According to DFT (r2SCAN), the (100) facet of RhIn3 (space group No. 136) (terminated by half a layer of In, with RhIn2 beneath) has a work function of 4.21 eV. At the DFT (r2SCAN) level, the (111) facet of half-Heusler YPdSb (terminated by half a layer of Y, with Sb beneath) shows a work function of 2.00 eV. According to DFT (r2SCAN), the (101) surface of ScRhGe (space group Pnma) (ending in Ge over Sc) has a work function of 3.49 eV. At the DFT (r2SCAN) level, the (010) surface of YRh3Si2 (space group Imma) (ending in Si over 2 Rh) shows a work function of 4.81 eV. At the r2SCAN+rVV10 level, the (110) surface of Cu2HgSnTe3S (space group Cm) (ending in Hg over Te) shows a work function of 4.94 eV. At the DFT (r2SCAN) level, the (10-10) surface of WFeP8 (space group P-31c) (ending in WP2 over 2 P) shows a work function of 4.85 eV. At the DFT (r2SCAN) level, the (0001) facet of Y2Rh3Pt (space group No. 166) (terminated by half a layer of Pt, with Y beneath) shows a work function of 3.22 eV. At the DFT (r2SCAN) level, the (001) facet of ordered NbGe0.5Si0.5Sb (space group No. 115) (Sb-terminated, with Nb beneath) shows a work function of 4.93 eV.